First-principles data

We ran r²SCAN on KBaSrLa3Ca6 (space group I4mm) and found that its average volume per atom is 46.5 Å3/atom.

When tetragonal Ba2Ca6Zn3Ag (space group I4mm) is calculated with GGA-PBEsol, the average volume per atom is 31.5 Å3/atom.